Calculated properties

crystal & space group & method & formation energy [eV per atom] & experimental value \\
\hline
GaRhFe2 & F-43m, no. 216 & r2SCAN & -0.29 & - \\
Tc2Tb & P63/mmc, no. 194 & r2SCAN & -0.18 & - \\
TiAg2F8 & P-3m1, no. 164 & r2SCAN & -2.31 & - \\
In2CdSrCl6 & P4mm, no. 99 & r²SCAN+rVV10 & -1.62 & - \\
CuTi3S6 & R-3 & r2SCAN & -1.37 & - \\
AuCoO2 & P63/mmc, no. 194 & r²SCAN+U & -0.86 & - \\
Au2AgMg & Fm-3m, no. 225 & r2SCAN & -0.34 & - \\
C8H18BBr2NO2 & P-1, no. 2 & r²SCAN+rVV10 & -0.34 & - \\
Ba3Sr3Sb2As4 & P-62m & r²SCAN+rVV10 & -1.26 & - \\
YCoAl2 & Cmcm & r2SCAN & -0.49 & - \\
SnNi5As2 & Immm, no. 71 & r2SCAN & -0.22 & - \\
CdPb3Se4 & R-3m, no. 166 & r²SCAN+rVV10 & -0.66 & - \\
CuNi12Mn3 & P4/mmm, no. 123 & r2SCAN & -0.14 & - \\
Ni4HfSc2Ge4 & Immm, no. 71 & r2SCAN & -0.72 & - \\
Au2IrLa8C & P-1, no. 2 & r2SCAN & -0.48 & - \\
Ti5Sn3P & P63/mcm & r2SCAN & -0.67 & - \\
Be2Ba3O5 & P21/c, no. 14 & r2SCAN & -2.88 & - \\
Ga8Pd3Ca3 & Immm, no. 71 & r2SCAN & -0.66 & - \\
Ti3Ac2K2O10 & I4/mmm, no. 139 & r2SCAN & -3.33 & - \\
WPd2Pt & P4mm & r2SCAN & -0.14 & - \\
trititanium aluminide (Ti3Al) & I4/mmm, no. 139 & r2SCAN & -0.27 & Ti3Al (ε): formation enthalpy -110 kJ/mol \\
BiSbTe2 & P3m1, no. 156 & r²SCAN+rVV10 & -0.14 & - \\
Sc4RuAu3 & P4/mmm & r2SCAN & -0.82 & - \\
RhMn2Sc3Ge3 & Amm2, no. 38 & r2SCAN & -0.83 & - \\
Tm2Ni2Al & Immm & r2SCAN & -0.60 & - \\
Ti2ScRbO6 & C2/c, no. 15 & r2SCAN & -3.17 & - \\
TiK4O4 & P-1, no. 2 & r2SCAN & -2.27 & - \\
CeTlP2Se6 & P21/c, no. 14 & r²SCAN+rVV10 & -0.79 & - \\
Co4Fe & R-3m, no. 166 & r2SCAN & -0.08 & - \\
Co4Lu5Si14 & P21/c, no. 14 & r2SCAN & -0.61 & - \\
PtBaGeSi2 & I4mm, no. 107 & r2SCAN & -0.66 & - \\
Sn4TiMg & I4/mcm, no. 140 & r2SCAN & -0.06 & - \\